Calculations on HfCl4 adsorbed on a full inhibitor layer of 3-hexyne (bound by hexyne + H* → C6H11*; 2.7 per nm²), less one molecule per cell, on amorphous WO3 with 4.1 × 10¹⁴ OH/cm² (model of W native oxide) (cell footprint 1.46 nm²) with transition-state theory on HSE06-D3(BJ)//r²SCAN+rVV10 (remark: not checked against measurements; one patch of a glass that a learned potential made; the adsorbed precursor has a lower state, perhaps behind a barrier; with estimated vibrations) yield an Arrhenius parameter E_a of molecular desorption at 250 °C of 0.85 eV, a base-10 logarithm of the rate constant for desorption of the intact molecule in s⁻¹ at 150 °C of 6.4, a base-10 logarithm of the rate constant for desorption of the intact molecule in s⁻¹ at 250 °C of 8.4 and a base-10 logarithm of the rate constant for desorption of the intact molecule in s⁻¹ at 350 °C of 9.7.
Calculations on tetrakis(dimethylamido)hafnium adsorbed on a full inhibitor layer of imidazole (bound by imidazole → C3H3N2* + ½ H2; 6.1 per nm²), less one molecule per cell, on bare W(110) (1.48 nm² cell) with transition-state theory on r²SCAN+rVV10 (remark: not checked against measurements; the inhibitors move aside, over an unknown barrier; with estimated vibrations) yield an Arrhenius parameter E_a of molecular desorption at 250 °C of 1.09 eV, a log10(A_des / s⁻¹) for molecular desorption at 250 °C of 19.1, a base-10 logarithm of the rate constant for desorption of the intact molecule in s⁻¹ at 150 °C of 6.1, a base-10 logarithm of the rate constant for desorption of the intact molecule in s⁻¹ at 250 °C of 8.6 and a base-10 logarithm of the rate constant for desorption of the intact molecule in s⁻¹ at 350 °C of 10.3.
With transition-state theory on r²SCAN+rVV10, we obtain for bis(acetylacetonato)dioxomolybdenum adsorbed on a full inhibitor layer of acetylacetone (enol) (bound by Hacac + OH* → C5H7O2* + H2O; 3.6 per nm²) on OH-terminated amorphous Al2O3 (7.2 OH nm⁻²) (cell footprint 1.11 nm²) (remark: not checked against measurements; crowded by its periodic images; one patch of a glass that a learned potential made; the slab has a lower form; with estimated vibrations) an Arrhenius parameter E_a of molecular desorption at 250 °C of 0.64 eV, a log10(A_des / s⁻¹) for molecular desorption at 250 °C of 18.6, a base-10 logarithm of the rate constant for desorption of the intact molecule in s⁻¹ at 150 °C of 10.9 and a base-10 logarithm of the rate constant for desorption of the intact molecule in s⁻¹ at 250 °C of 12.4.
With transition-state theory on optB88-vdW//r²SCAN+rVV10, we obtain for tris(methylcyclopentadienyl)yttrium adsorbed on a full inhibitor layer of butanethiol (bound by BuSH + OH* → C4H9S* + H2O; 3.3 per nm²), less one molecule per cell, on OH-terminated amorphous HfO2 (6.7 OH nm⁻²) (cell footprint 1.19 nm²) (remark: not checked against measurements; one patch of a glass that a learned potential made; with estimated vibrations) an Arrhenius parameter E_a of molecular desorption at 250 °C of 1.65 eV, a base-10 logarithm of the rate constant for desorption of the intact molecule in s⁻¹ at 150 °C of 0.2, a base-10 logarithm of the rate constant for desorption of the intact molecule in s⁻¹ at 250 °C of 3.9 and a base-10 logarithm of the rate constant for desorption of the intact molecule in s⁻¹ at 350 °C of 6.5.
Calculations on bis(cyclopentadienyl)nickel adsorbed on OH-terminated amorphous SiO2 (4.1 OH nm⁻²) (cell footprint 1.45 nm²) with transition-state theory on ωB97M-V//r²SCAN+rVV10 (remark: not checked against measurements; one patch of a glass that a learned potential made; the slab has a lower form) yield an Arrhenius parameter E_a of molecular desorption at 250 °C of 0.77 eV, a base-10 logarithm of the rate constant for desorption of the intact molecule in s⁻¹ at 150 °C of 7.2, a base-10 logarithm of the rate constant for desorption of the intact molecule in s⁻¹ at 250 °C of 8.9, a base-10 logarithm of the rate constant for desorption of the intact molecule in s⁻¹ at 350 °C of 10.1 and a base-10 logarithm of the rate constant for desorption of the intact molecule in s⁻¹ at 450 °C of 10.9.
With transition-state theory on optB88-vdW//r²SCAN+rVV10, we obtain for (dimethylamino)dimethyl(octyl)silane adsorbed on bare TiN(100) (1.78 nm² cell) (remark: not checked against measurements; crowded by its periodic images) an Arrhenius parameter E_a of molecular desorption at 250 °C of 1.85 eV, a base-10 logarithm of the rate constant for desorption of the intact molecule in s⁻¹ at 150 °C of -0.5, a base-10 logarithm of the rate constant for desorption of the intact molecule in s⁻¹ at 250 °C of 3.7, a base-10 logarithm of the rate constant for desorption of the intact molecule in s⁻¹ at 350 °C of 6.6 and a base-10 logarithm of the rate constant for desorption of the intact molecule in s⁻¹ at 450 °C of 8.6.
With transition-state theory on r²SCAN+rVV10, we obtain for pentakis(dimethylamido)tantalum adsorbed on a full inhibitor layer of aniline (bound by aniline → C6H6N* + ½ H2; 3.9 per nm²), less one molecule per cell, on bare TaN(100) (cubic, distorted) (cell footprint 1.54 nm²) (remark: not checked against measurements; its electronic state is in doubt; the ideal slab's distortion is peculiar to this cell; with estimated vibrations) an Arrhenius parameter E_a of molecular desorption at 250 °C of 0.99 eV, a log10(A_des / s⁻¹) for molecular desorption at 250 °C of 19.6, a base-10 logarithm of the rate constant for desorption of the intact molecule in s⁻¹ at 150 °C of 7.9, a base-10 logarithm of the rate constant for desorption of the intact molecule in s⁻¹ at 250 °C of 10.1 and a base-10 logarithm of the rate constant for desorption of the intact molecule in s⁻¹ at 350 °C of 11.6.
With transition-state theory on rev-vdW-DF2//r²SCAN+rVV10, we obtain for Mo(C6H6)2 adsorbed on clean copper (111) surface (cell footprint 0.88 nm²) (remark: this method missed its lab check on desorption; a structure isn't fully relaxed) an Arrhenius parameter E_a of molecular desorption at 250 °C of 0.81 eV, a base-10 logarithm of the rate constant for desorption of the intact molecule in s⁻¹ at 150 °C of 6.3, a base-10 logarithm of the rate constant for desorption of the intact molecule in s⁻¹ at 250 °C of 8.2, a base-10 logarithm of the rate constant for desorption of the intact molecule in s⁻¹ at 350 °C of 9.4 and a base-10 logarithm of the rate constant for desorption of the intact molecule in s⁻¹ at 450 °C of 10.3.
Calculations on tricarbonyl(trimethylenemethane)ruthenium adsorbed on a full inhibitor layer of 1,2-ethanedithiol (bound by ethanedithiol + NH2* → C2H5S2* + NH3; 3.4 per nm²), less one molecule per cell, on amorphous Si3N4 film surface with NH2 and NH site densities of 4.3 and 4.3 nm⁻², respectively (cell footprint 1.16 nm²) with transition-state theory on optB88-vdW//r²SCAN+rVV10 (remark: not checked against measurements; one patch of a glass that a learned potential made; the reference layer relaxed to a lower form; the slab has a lower form; with estimated vibrations) yield an Arrhenius parameter E_a of molecular desorption at 250 °C of 0.86 eV, a base-10 logarithm of the rate constant for desorption of the intact molecule in s⁻¹ at 150 °C of 7.3, a base-10 logarithm of the rate constant for desorption of the intact molecule in s⁻¹ at 250 °C of 9.2 and a base-10 logarithm of the rate constant for desorption of the intact molecule in s⁻¹ at 350 °C of 10.6.
With transition-state theory on rev-vdW-DF2//r²SCAN+rVV10, we obtain for MoO2Cl2 adsorbed on a full inhibitor layer of (dimethylamino)dimethyl(3,3,3-trifluoropropyl)silane (bound by SiMe2(C2H4CF3)(NMe2) → SiC7H15NF3* + ½ H2; 2.0 per nm²), less one molecule per cell, on clean molybdenum (110) surface (cell footprint 1.54 nm²) (remark: not checked against measurements; with estimated vibrations) an Arrhenius parameter E_a of molecular desorption at 400 °C of 4.91 eV, a base-10 logarithm of the rate constant for desorption of the intact molecule in s⁻¹ at 250 °C of -29.1, a base-10 logarithm of the rate constant for desorption of the intact molecule in s⁻¹ at 400 °C of -18.6 and a base-10 logarithm of the rate constant for desorption of the intact molecule in s⁻¹ at 550 °C of -11.9.
With transition-state theory on rev-vdW-DF2//r²SCAN+rVV10, we obtain for bis(cyclopentadienyl)dimethylhafnium adsorbed on a full inhibitor layer of acetylacetone (enol) (bound by Hacac → C5H7O2* + ½ H2; 2.5 per nm²) on clean ruthenium (0001) surface (cell footprint 1.57 nm²) (remark: not checked against measurements; with estimated vibrations) an Arrhenius parameter E_a of molecular desorption at 250 °C of 0.70 eV, a base-10 logarithm of the rate constant for desorption of the intact molecule in s⁻¹ at 150 °C of 9.5, a base-10 logarithm of the rate constant for desorption of the intact molecule in s⁻¹ at 250 °C of 11.1 and a base-10 logarithm of the rate constant for desorption of the intact molecule in s⁻¹ at 350 °C of 12.2.
With transition-state theory on optB88-vdW//r²SCAN+rVV10, we obtain for tetrakis(dimethylamido)hafnium adsorbed on a full inhibitor layer of butylphosphonic acid (bound by BuPO3H2 + OH* → PC4H10O3* + H2O; 3.4 per nm²) on OH-terminated a-MoO3 (4.1 OH/nm²) as a model for molybdenum native oxide (cell footprint 1.46 nm²) (remark: not checked against measurements; its electronic state is in doubt; one patch of a glass that a learned potential made; with estimated vibrations) an Arrhenius parameter E_a of molecular desorption at 250 °C of 1.35 eV, a base-10 logarithm of the rate constant for desorption of the intact molecule in s⁻¹ at 150 °C of 4.3, a base-10 logarithm of the rate constant for desorption of the intact molecule in s⁻¹ at 250 °C of 7.4 and a base-10 logarithm of the rate constant for desorption of the intact molecule in s⁻¹ at 350 °C of 9.5.